r2SCAN run on O6TeW (space group R-3, no. 148) finished: r2SCAN high-frequency relative permittivity = 5.39
r2SCAN run on Cu2S4SiSr (space group P3121, no. 152) finished: r2SCAN high-frequency relative permittivity = 6.14
r2SCAN run on O12Te3W (space group P-1, no. 2) finished: r2SCAN high-frequency relative permittivity = 4.97
r2SCAN run on YBiHf2O8 (space group P1) finished: r2SCAN high-frequency relative permittivity = 5.04
r2SCAN run on HfO4Pb (space group I41/a, no. 88) finished: r2SCAN high-frequency relative permittivity = 5.91
r2SCAN run on Ca2PbTiO6 (space group P21/c) finished: r2SCAN high-frequency relative permittivity = 5.32
r2SCAN run on Cu2Mg3S4 (space group P42/nmc) finished: r2SCAN high-frequency relative permittivity = 4.90
r2SCAN run on AlCdNaS4Zn (space group I-4, no. 82) finished: r2SCAN high-frequency relative permittivity = 4.59